La2MnIr3P4 (space group No. 115) / r2SCAN / elastic constant (C11) 254 GPa / elastic constant (C12) 104 GPa / elastic constant (C13) 106 GPa / elastic constant (C33) 240 GPa / elastic constant (C44) 84.4 GPa / elastic constant (C66) 56.4 GPa